| formula | symmetry | system | method | remark | isotropic hyperfine interaction with the ²⁹Si nucleus [MHz] | ²⁹Si anisotropic HFCC A_aniso (A∥ = A_iso + 2A_aniso) [MHz] |
|---|---|---|---|---|---|---|
| 4H-silicon carbide | - | O_i, 4H polytype, charge +1, spin 1/2, about Cs symmetry, nucleus: Si with 4 C at 1.86 to 1.89 Å, 4.41 Å from the atom with the most spin, mean of 2 alike | HSE06 hybrid DFT | the isotropic part lacks core polarization | -11.5 | -1.44 |
| diamond cubic Si | Fd-3m | interstitial Zr, charge +1, spin 3/2, about Td symmetry, nucleus: Si with 4 Si at 2.34 to 2.36 Å, 4.54 Å from the atom with the most spin, mean of 12 alike | PBEsol on HSE06 geometries | the isotropic part lacks core polarization | -6.11 | -0.10 |
| alpha-quartz silica | - | Zr_Si-O_i associate, charge +2, spin 1, about C1 symmetry, nucleus: Si with 4 O at 1.56 to 1.91 Å, 2.76 Å from the atom with the most spin | r2SCAN on HSE06 geometries | the isotropic part lacks core polarization | -12.1 | -2.67 |
| β-silicon nitride | - | As_N, charge -3, spin 1/2, on the N site with 3 Si at a mean 1.74 Å, about C1 symmetry, nucleus: Si with 4 N at 1.75 to 1.79 Å, 2.63 Å from the atom with the most spin | DD-PBE0 on HSE06 geometries | this charge is never the stable one; the isotropic part lacks core polarization | -20.3 | -2.96 |
| zincblende Si0.5Ge0.5 | - | P_Si-V_Si associate, an ordered alloy, charge 0, spin 1/2, about C1 symmetry, nucleus: Si with 4 Ge at 2.40 to 2.41 Å, 2.41 Å from the atom with the most spin | r2SCAN on HSE06 geometries | the ground state is unsure; the isotropic part lacks core polarization | -19.0 | -4.47 |